Computed values

formula & system & theory & remark & vacuum level step across the film (positive-polarization side minus negative-polarization side) [eV] \\
\hline
freestanding (111)-oriented ZrO2 thin film 5 cation layers thick, cut from the ferroelectric orthorhombic Pca2_1 phase & polar axis c, with 1 × (F⁻ added on the positive face and H⁺ added on the negative face) per 46 Å² cell & PBEsol on r²SCAN+rVV10 geometries & not checked against measurements; sensitive to the arrangement of H & 1.08 \\
freestanding (001)-oriented Hf0.5Zr0.5O2 thin film 3 cation layers thick, cut from the ferroelectric orthorhombic Pca2_1 phase & polar axis c, Hf and Zr in alternate planes, bare & HSE06 on r²SCAN+rVV10 geometries & not checked against measurements; it may have no barrier to the lower form; only metastable & -2.58 \\
freestanding (001)-oriented HfO2 thin film 6 cation layers thick, cut from the ferroelectric orthorhombic Pca2_1 phase & polar axis c, 1×2 cell, with 1 × (OH⁻ added on the positive face and H⁺ added on the negative face) per 52 Å² cell & r²SCAN on r²SCAN+rVV10 geometries & not checked against measurements; sensitive to the arrangement of H & 0.75 \\